Simulation summary

Compound	Symmetry	Case	Method	Remark	Result
reaction Ru(EtCp)(dmpd)(g) + chd(g) → Ru(s) + cyclo[C(CHCH3)CHCHCHCH](g) + cyclo[CH2CH2CH2CH2CHCH](g) + 2 CH3CCH(g) + 1/2 C2H4(g)	-	chd: 1,3-cyclohexadiene, dmpd: 2,4-dimethylpentadienyl	rev-vdW-DF2	this method missed its lab check, putting depositions too far uphill	ΔE_elec of reaction 3.67 eV; Δ_rG at 200 °C, p_i = 1 bar for every gas 1.22 eV; Δ_rG at 300 °C, p_i = 1 bar for every gas 0.75 eV; Δ_rG at 400 °C, p_i = 1 bar for every gas 0.29 eV
wurtzite Zn0.67Mg0.33O with Al on 4.17% of the cation sites and compensating vacancies on 2.08% of the cation sites	-	stress-free, one quasi-random Zn29Mg16Al2O48 cell	DFT-PBEsol	not checked against measurements	thickness-mode electromechanical coupling coefficient kt² 12.3 %
tetragonal MoSi2	I4/mmm, #139	C11b structure, under a constant hydrostatic tension of 2 GPa, in tension along [100], other stresses relaxed, stress and strain counted from the hydrostatic state	DFT-PBEsol	past the first instability in r2SCAN	tensile Cauchy stress σ at a strain of 15% 35.7 GPa; tensile Cauchy stress σ at a strain of 16.2% 35.0 GPa; tensile Cauchy stress σ at a strain of 17.5% 33.0 GPa
underdense amorphous InGaZnO4 of density 5.53 g/cm³	-	96 O atoms, defect-free, quenched sample 7	DFT-r2SCAN	such values missed their lab check; a learned potential made the glass	all-site mean magnitude of C_Q (e²qQ/h) for ¹⁷O 3.81 MHz; average absolute nuclear quadrupole coupling constant (C_Q) of ¹⁷O for the 53 sites with 3-fold metal coordination 4.81 MHz; average absolute nuclear quadrupole coupling constant (C_Q) of ¹⁷O for the 42 sites with 4-fold metal coordination 2.53 MHz